Simulation summary

We ran rev-vdW-DF2 on Al(N(CH3)2)(iPr-amd) adsorbed on Al-terminated θ-CuAl2(001) (iPr-amd: N,N'-diisopropylacetamidinate) (remark: this method missed its lab check) and found that its formation energy referenced to solid Al and gas-phase CH4, NH3 and H2 is 5.57 eV.
When CH2CH(C)O on the (321) surface of molybdenum is calculated with r2SCAN+rVV10//rev-vdW-DF2 (remark: the same calculation in rev-vdW-DF2 missed its lab check), the formation energy (gas-phase references: CH4, H2O, H2) is 1.66 eV.